Simulation summary

[PBEsol (partly with r²SCAN force constants) + T-matrix and Boltzmann transport] wurtzite AlN (P63mc), Fe on Al's site, neutral, 5 unpaired electrons, 1e20 defects/cm³ (remark: the same calculation in r2SCAN missed its lab check; leaves out scattering by the defect's spin or reorientation): average phonon-defect scattering rate at 2 THz due to force-constant changes only = 0.091 ns⁻¹, average phonon-defect scattering rate at 3 THz due to force-constant changes only = 0.43 ns⁻¹, average phonon-defect scattering rate at 4 THz due to force-constant changes only = 1.3 ns⁻¹, average phonon-defect scattering rate at 6 THz due to force-constant changes only = 8.4 ns⁻¹, average phonon-defect scattering rate at 8 THz due to force-constant changes only = 27 ns⁻¹, average phonon-defect scattering rate at 12 THz due to force-constant changes only = 26 ns⁻¹
[PBEsol (partly with r²SCAN force constants) + T-matrix and Boltzmann transport] rutile GeO2 (P4_2/mnm), aluminum atom occupying a germanium lattice site, charge state -1, free-carrier scattering neglected, defect concentration 1 × 10²⁰ cm⁻³ (remark: the same calculation in r2SCAN missed its lab check on dopants that give free carriers; the defect's scattering is probably a little low): average phonon-defect scattering rate at 1.5 THz due to force-constant changes only = 0.045 ns⁻¹, average phonon-defect scattering rate at 2 THz due to force-constant changes only = 0.12 ns⁻¹, average phonon-defect scattering rate at 3 THz due to force-constant changes only = 0.71 ns⁻¹, average phonon-defect scattering rate at 4 THz due to force-constant changes only = 3.4 ns⁻¹, average phonon-defect scattering rate at 6 THz due to force-constant changes only = 17 ns⁻¹, average phonon-defect scattering rate at 8 THz due to force-constant changes only = 16 ns⁻¹
[HSE06 (partly with r²SCAN force constants) + T-matrix and Boltzmann transport] 4H-SiC, gold atom occupying a carbon lattice site, 4H phase, 1×10²⁰ cm⁻³ defects on C h sites, charge state +1, without free-carrier scattering (remark: the same calculation in r2SCAN missed its lab check on dopants that give free carriers; the defect's scattering is probably a little low; from a small supercell, whose images affect the defect strongly): average phonon-defect scattering rate at 2 THz due to force-constant changes only = 30 ns⁻¹, average phonon-defect scattering rate at 3 THz due to force-constant changes only = 900 ns⁻¹, average phonon-defect scattering rate at 4 THz due to force-constant changes only = 100 ns⁻¹, average phonon-defect scattering rate at 6 THz due to force-constant changes only = 120 ns⁻¹, average phonon-defect scattering rate at 8 THz due to force-constant changes only = 190 ns⁻¹, average phonon-defect scattering rate at 12 THz due to force-constant changes only = 140 ns⁻¹
[r²SCAN + T-matrix and Boltzmann transport] α-Al2O3, tin atom occupying an aluminum lattice site, charge state -1, free-carrier scattering neglected, defect concentration 1 × 10²⁰ cm⁻³ (remark: this method missed its lab check on dopants that give free carriers; the defect's scattering is probably a little low): average phonon-defect scattering rate at 2 THz due to force-constant changes only = 0.80 ns⁻¹, average phonon-defect scattering rate at 3 THz due to force-constant changes only = 3.9 ns⁻¹, average phonon-defect scattering rate at 4 THz due to force-constant changes only = 12 ns⁻¹, average phonon-defect scattering rate at 6 THz due to force-constant changes only = 130 ns⁻¹, average phonon-defect scattering rate at 8 THz due to force-constant changes only = 180 ns⁻¹, average phonon-defect scattering rate at 12 THz due to force-constant changes only = 230 ns⁻¹
[HSE06 (partly with r²SCAN force constants) + T-matrix and Boltzmann transport] rutile SnO2 (P42/mnm), Sc on Sn's site, charge -1, no free-carrier scattering, 1e20 defects/cm³ (remark: the same calculation in r2SCAN missed its lab check on dopants that give free carriers; the defect's scattering is probably a little low): average phonon-defect scattering rate at 1.5 THz due to force-constant changes only = 0.081 ns⁻¹, average phonon-defect scattering rate at 2 THz due to force-constant changes only = 0.33 ns⁻¹, average phonon-defect scattering rate at 3 THz due to force-constant changes only = 10 ns⁻¹, average phonon-defect scattering rate at 4 THz due to force-constant changes only = 17 ns⁻¹, average phonon-defect scattering rate at 6 THz due to force-constant changes only = 20 ns⁻¹, average phonon-defect scattering rate at 8 THz due to force-constant changes only = 36 ns⁻¹
[HSE06 (partly with r²SCAN force constants) + T-matrix and Boltzmann transport] m-HfO2, arsenic atom occupying a hafnium lattice site, charge state -1, free-carrier scattering neglected, defect concentration 1 × 10²⁰ cm⁻³ (remark: the same calculation in r2SCAN missed its lab check on dopants that give free carriers; the defect's scattering is probably a little low; the host's anharmonic force constants fit less well than usual): average phonon-defect scattering rate at 1.5 THz due to force-constant changes only = 1.5 ns⁻¹, average phonon-defect scattering rate at 2 THz due to force-constant changes only = 6.8 ns⁻¹, average phonon-defect scattering rate at 3 THz due to force-constant changes only = 49 ns⁻¹, average phonon-defect scattering rate at 4 THz due to force-constant changes only = 52 ns⁻¹, average phonon-defect scattering rate at 6 THz due to force-constant changes only = 55 ns⁻¹, average phonon-defect scattering rate at 8 THz due to force-constant changes only = 73 ns⁻¹
[PBEsol (partly with r²SCAN force constants) + T-matrix and Boltzmann transport] diamond-cubic Ge (Fd-3m), interstitial Na, charge +1, no free-carrier scattering, 1e20 defects/cm³ (remark: the same calculation in r2SCAN missed its lab check on dopants that give free carriers; the host's gap nearly or wholly closes in this functional): average phonon-defect scattering rate at 0.5 THz due to force-constant changes only = 0.0082 ns⁻¹, average phonon-defect scattering rate at 1 THz due to force-constant changes only = 0.17 ns⁻¹, average phonon-defect scattering rate at 1.5 THz due to force-constant changes only = 1.9 ns⁻¹, average phonon-defect scattering rate at 2 THz due to force-constant changes only = 24 ns⁻¹, average phonon-defect scattering rate at 3 THz due to force-constant changes only = 72 ns⁻¹, average phonon-defect scattering rate at 4 THz due to force-constant changes only = 19 ns⁻¹
[r²SCAN + T-matrix and Boltzmann transport] InP, carbon atom occupying an indium lattice site, charge state +1, free-carrier scattering neglected, defect concentration 1 × 10²⁰ cm⁻³ (remark: this method missed its lab check on dopants that give free carriers; the defect's scattering is probably a little low): average phonon-defect scattering rate at 0.5 THz due to force-constant changes only = 0.025 ns⁻¹, average phonon-defect scattering rate at 1 THz due to force-constant changes only = 0.87 ns⁻¹, average phonon-defect scattering rate at 1.5 THz due to force-constant changes only = 15 ns⁻¹, average phonon-defect scattering rate at 2 THz due to force-constant changes only = 51 ns⁻¹, average phonon-defect scattering rate at 3 THz due to force-constant changes only = 87 ns⁻¹